Calculated properties

According to r2SCAN on r2SCAN+rVV10 geometries, a surface Ru atom (bonded to 9 Ru, and to Pt of the adsorbate; level with the adsorbate-free surface's top heavy atom; one of 3 alike) beside intact adsorbed Pt(MeCp)Me3 on Ru(0001) (clean surface) (0.99 nm⁻² coverage) (remark: partly dissociated, with a bond stretched by over 18%; at best metastable, as a reacted form is lower) has an atoms-in-molecules (AIM) charge on Ru in the ground state of 0.09 e and a Bader charge on core-ionised Ru, counting the hole's positive charge of -0.21 e.